Formula; Space group; Method; Energy of the lowest plasmon for the best-conducting or the mean polarisation [eV]
NiLiSb; P-43m; r2SCAN, for the best-conducting or the mean polarisation; 15.25